HSE06 ΔSCF predicts that an N atom (bonded to 3 Ga at 1.84 to 1.85 Å; 0.0 Å from the defect's centre; 1.0 Å into the Al0.25Ga0.75N from the interface at the N face (000-1) of Al0.25Ga0.75N) at an N dangling bond (backed by three Ga) (charge -1; 1.0 Å into the Al0.25Ga0.75N from the interface at the N face (000-1) of Al0.25Ga0.75N) in a stack of Si3N4/Al0.25Ga0.75N structure with polar interfaces (remark: atoms' shifts narrowly missed their lab check; one small model of the interface) has a XPS binding-energy shift of N 1s from the same atom's defect-free value of -2.44 eV. HSE06 ΔSCF on r²SCAN+rVV10 geometries predicts that an N atom (bonded to 2 C and Hf, and to Si of the surface) of intact adsorbed HfCp(NMe2)3 on p(2×2) asymmetric-dimer phase of clean Si0.5Ge0.5(100) (surface concentration Γ = 0.82 nm⁻²) (remark: not checked against measurements; one random arrangement of the alloy; partly dissociated, with a bond stretched by over 18%; at best metastable, as a reacted form is lower) has a core-level shift of N 1s, referenced to N bonded to 2 C and Hf in isolated HfCp(NMe2)3, mean of 3 such atoms of 1.18 eV. HSE06 ΔSCF predicts that an N atom (bonded to 3 Ga at 1.84 to 1.85 Å; 2.1 Å from the defect's centre; 6.1 Å into the GaN from the interface at the N face (000-1) of GaN) at a Ga vacancy (charge -3; 6.1 Å into the GaN from the interface at the Ga face (0001) of GaN) in a stack of Al2O3 film on the GaN(0001) substrate (remark: atoms' shifts narrowly missed their lab check; one small model of the interface; the glass has partly ordered) has a XPS binding-energy shift of N 1s from the same atom's defect-free value of -2.43 eV. PBEsol ΔSCF on r²SCAN+rVV10 geometries gives an N atom (in a molecule with no bond to the surface; bonded to C and Mo; one of 2 alike) of intact adsorbed Mo(NtBu)2(NMe2)2 on (0001) face of beta-Si3N4 bearing 6.0 NH2 and 6.0 NH species per square nanometre (surface concentration Γ = 0.67 nm⁻²) (remark: not checked against measurements) a core-level N 1s binding-energy shift (relative to N bonded to C and Mo in gaseous Mo(NtBu)2(NMe2)2) of -0.59 eV. r²SCAN ΔSCF on HSE06 geometries predicts that an N atom (bonded to 1 Si at 1.70 Å and 3 Ga at 2.02 to 2.08 Å; bonded to the added Si; 1.5 Å into the GaN from the interface at the Ga face (0001) of GaN) at a Ga dangling bond (backed by three N) with Si in place of the Ga (charge +2; 1.4 Å into the GaN from the interface at the Ga face (0001) of GaN) in a stack of Al2SiO5 on GaN(0001) (remark: atoms' shifts narrowly missed their lab check; one small model of the interface) has a ΔBE(N 1s) vs. the interior average of defect-free GaN of 1.73 eV. PBEsol ΔSCF on r²SCAN+rVV10 geometries predicts that an N atom (bonded to 2 C and Hf, and to Hf of the surface; one of 2 alike) of intact adsorbed Hf(NEtMe)4 on pristine monoclinic HfO2(-111) (surface concentration Γ = 0.76 nm⁻²) (remark: not checked against measurements) has a N 1s CLS (reference: N bound to 2 C and 1 Hf in gas-phase TEMAHf) of -0.03 eV. HSE06 ΔSCF on r²SCAN+rVV10 geometries gives an N atom (in a molecule with no bond to the surface; bonded to 2 H and N) of intact adsorbed N2H4 on (101) face of alpha-cristobalite SiO2 with 2.4 O-bound trimethylsilyl groups and 2.4 OH groups per square nanometre (surface concentration Γ = 0.61 nm⁻²) (remark: not checked against measurements; one of several forms of this termination) a N 1s binding energy shift relative to N bonded to 2 H and N in gas-phase N2H4 of -1.29 eV. PBEsol ΔSCF on r²SCAN geometries predicts that a P–P defect pair (P_Si–P_Si) in sinoite (Si2N2O) (charge 0, atom: N with 1 P at 1.53 Å and 1 Si at 1.66 Å, 1.5 Å from the defect) (remark: such values missed their lab check) has a N 1s binding energy shift with respect to the pristine bulk of -1.28 eV. r²SCAN ΔSCF on HSE06 geometries gives an N atom (bonded to 4 Ga at 1.86 to 2.01 Å; 3.2 Å from the defect's centre; 4.2 Å into the GaN from the interface at the Ga face (0001) of GaN) at an N vacancy (charge +3; 4.2 Å into the GaN from the interface at the Ga face (0001) of GaN) in a stack of epitaxial Al0.25Ga0.75N on GaN(0001) with no misfit strain relaxation (remark: atoms' shifts narrowly missed their lab check; one small model of the interface; the alloy is an ordered stand-in) a XPS binding-energy shift of N 1s from the same atom's defect-free value of 1.22 eV. RPBE ΔSCF on r²SCAN+rVV10 geometries predicts that an N atom (bonded to 2 C and Hf, and to W of the surface) of intact adsorbed HfCp(NMe2)3 on bare W(110) (coverage 0.88 per nm²) (remark: not checked against measurements; partly dissociated, with a bond stretched by over 18%) has a core-level N 1s binding-energy shift (relative to N bonded to 2 C and Hf in gaseous HfCp(NMe2)3, a mean over 3 such atoms, after adding the adsorbate-free surface's work function) of 0.38 eV. HSE06 ΔSCF on r²SCAN+rVV10 geometries gives an N atom (in C6H18AlN3; bonded to 2 C and Al; one of 2 alike) of reacted Al(NMe2)3 (turned into C6H18AlClN3 (with Cl from the slab, on Si)) on Cl-terminated Si(100)-(2×1) (one Cl per dimer atom) (surface concentration Γ = 0.85 nm⁻²) (remark: not checked against measurements; other products may be lower) a N 1s core-level shift (CLS) with respect to nitrogen bonded to 2 C and one Al in the free tris(dimethylamido)aluminium molecule of -1.22 eV. HSE06 ΔSCF on r²SCAN+rVV10 geometries gives an N atom (in C2H6N; bonded to 2 C, and to Al of the surface) of reacted ZrCp(NMe2)3 (split into C9H17N2Zr (on Al and N) and C2H6N (on Al)) on clean AlN(10-10) (surface concentration Γ = 0.59 nm⁻²) (remark: not checked against measurements; other products may be lower) a N 1s CLS relative to gas-phase ZrCp(NMe2)3 reference (N bonded to 2 C and Zr, mean over 3 atoms) of -0.49 eV.